First-principles data

## USb (space group Fm-3m), (110) surface, 8.6 Å film
DFT-PBEsol results
average nearest-neighbor distance ⟨dNN⟩: 3.020 angstrom
z_max − z_min of the slab's atomic positions: 6.970 angstrom
smallest interatomic separation: 2.986 angstrom

## monoclinic Mg₂Pd₃Zn₄ (010) surface (space group C2/m), t_film = 3.9 Å
DFT-r2SCAN results
average nearest-neighbor distance ⟨dNN⟩: 2.569 angstrom
z_max − z_min of the slab's atomic positions: 2.796 angstrom
smallest interatomic separation: 2.548 angstrom

## TiW2NbO8 (space group Imm2), (010) surface, 3.4 Å film
DFT-r2SCAN results
average nearest-neighbor distance ⟨dNN⟩: 1.933 angstrom
z_max − z_min of the slab's atomic positions: 2.573 angstrom
smallest interatomic separation: 1.882 angstrom

## monoclinic ZrO₂ (010) surface (space group C2/m), t_film = 11.8 Å
DFT-HSE06 results
average nearest-neighbor distance ⟨dNN⟩: 2.015 angstrom
z_max − z_min of the slab's atomic positions: 10.54 angstrom
smallest interatomic separation: 1.934 angstrom